Calculated properties

[r²SCAN+rVV10 with HSE06 band edges] rhombohedral Bi2Te3(0001)/cubic KCl(100) interface: barrier height for holes going from Bi2Te3 to KCl = 2.07 eV, barrier height for electrons going from KCl to Bi2Te3 = -4.26 eV
[r²SCAN+rVV10 with HSE06 band edges] tetragonal AgGaS2(101)/cubic InP(100) interface: barrier height for holes going from AgGaS2 to InP = -0.163 eV, barrier height for electrons going from InP to AgGaS2 = 0.726 eV
[r²SCAN+rVV10 with HSE06 band edges] orthorhombic Na2S5(110)/tetragonal SnO2(100) interface: barrier height for holes going from Na2S5 to SnO2 = 2.47 eV, barrier height for electrons going from SnO2 to Na2S5 = 2.40 eV
[r²SCAN+rVV10 with HSE06 band edges] cubic ScN(100)/cubic BaS(100) interface: barrier height for holes going from ScN to BaS = 1.46 eV, barrier height for electrons going from BaS to ScN = -0.678 eV
[r²SCAN+rVV10 with HSE06 band edges] R-3m Ba2PCl(0001) on P63/mmc MoTe2(0001): barrier height for holes going from Ba2PCl to MoTe2 = 0.582 eV, barrier height for electrons going from MoTe2 to Ba2PCl = 1.19 eV
[r²SCAN+rVV10 with HSE06 band edges] cubic ScPtSb(100)/cubic KBr(100) interface, lattice match 2: barrier height for holes going from ScPtSb to KBr = 4.76 eV, barrier height for electrons going from KBr to ScPtSb = 0.0232 eV
[r²SCAN+rVV10 with HSE06 band edges] cubic GaAs(110)/tetragonal AgGaS2(101) interface: barrier height for holes going from GaAs to AgGaS2 = 0.913 eV, barrier height for electrons going from AgGaS2 to GaAs = -0.0518 eV
[r²SCAN+rVV10 with HSE06 band edges] orthorhombic BaSiO3(001)/cubic AlP(100) interface: barrier height for holes going from BaSiO3 to AlP = -2.97 eV, barrier height for electrons going from AlP to BaSiO3 = 1.23 eV
[r²SCAN+rVV10 with HSE06 band edges] F-43m GaN(100) on P42/mnm TiO2(100): barrier height for holes going from GaN to TiO2 = 0.235 eV, barrier height for electrons going from TiO2 to GaN = -0.135 eV; vs measured: the interface of GaN with TiO2: valence band offset 0.09 eV (GaN's edge is the higher, oxidised Ti film, XPS), conduction band offset 0.34 eV (GaN's edge is the higher, oxidised Ti film, XPS)
[r²SCAN+rVV10 with HSE06 band edges] cubic Cu3TaSe4(110)/cubic ScPtSb(110) interface: barrier height for holes going from Cu3TaSe4 to ScPtSb = -1.65 eV, barrier height for electrons going from ScPtSb to Cu3TaSe4 = -0.0359 eV
[r²SCAN+rVV10 with HSE06 band edges] monoclinic La2SiO5(10-1)/cubic BaSnO3(110) interface: barrier height for holes going from La2SiO5 to BaSnO3 = 0.316 eV, barrier height for electrons going from BaSnO3 to La2SiO5 = 3.97 eV
[r²SCAN+rVV10 with HSE06 band edges] cubic Lu2O3(110)/cubic Li2Se(110) interface: barrier height for holes going from Lu2O3 to Li2Se = -1.77 eV, barrier height for electrons going from Li2Se to Lu2O3 = 0.266 eV